rearranged form of amorphous Al2O3 with OH, then modified (OH replaced by Br: 0.9 per nm²), recoil ejection of Br from the surface, kick along the outward normal to the Br atom, which has 1 Br-Al bond to the surface and lies 0.55 Å below the highest atom, 1.11 nm² cell at 0 K, one trajectory after a recoil of 6.992 eV by r²SCAN molecular dynamics (remark: the fragment may still share charge with the slab where its flight was stopped; a learned potential made the glass) → local magnetic moment in the atomic spheres of the Br at 13.3 fs 0.00 μB, local magnetic moment in the atomic spheres of the Br at 26.8 fs 0.00 μB, local magnetic moment in the atomic spheres of the Br at 40.3 fs 0.00 μB, local magnetic moment in the atomic spheres of the Br at 56.8 fs 0.00 μB, local magnetic moment in the atomic spheres of the Br at 73.3 fs 0.00 μB, local magnetic moment in the atomic spheres of the Br at 92.8 fs 0.00 μB